According to DFT-PBEsol, a Zn_Ga center (5-fold site) in Fr2Ga3 [No. 69] (substitution level 1/18) has a substitution energy of 0.28 eV.
According to SOGGA, FeCo2Ni2 [P-1] has a density of states within about 0.4 eV of the Fermi level of 1.138 states/eV per atom, a spin polarisation near the Fermi level of -55.17 % and a largest spin moment on one atom of 2.484 μB.